Calculated properties

Within PBEsol, NdFeSi3 in I4mm, No. 107 (remark: without LO-TO splitting) is found to have a top zone-centre optical mode of 424 cm^-1.

Within vdW-DF, Tl2AlGaS4 in I-42m, No. 121 (remark: without LO-TO splitting) is found to have a top zone-centre optical mode of 426 cm^-1.

Within PET-OMAD-S (machine-learned potential), In2BAlAs4 in R3m (remark: without LO-TO splitting) is found to have a top zone-centre optical mode of 602 cm^-1.

K2GeCl6 in I4/m, No. 87 ([100], [001] shear strain component = +4.5%) was studied in r2SCAN (remark: without LO-TO splitting), where its top zone-centre optical mode equals 315 cm^-1.